Calculated properties

Task: estimate the PBE+D3 result for NaLaS2 (space group I41/amd) (started as Fdd2) (remark: doubtful: it includes the strain energy of another functional's geometry).
Answer: relative energy E_rel (reference: I41/amd structure) 0.04 meV/atom

Task: estimate the GGA-PBE result for C15 MgZn₂ (space group Fd-3m, No. 227) (Fd-3m input geometry) (remark: doubtful: it includes the strain energy of another functional's geometry).
Answer: relative energy E_rel (reference: P63/mmc structure) 0.06 meV/atom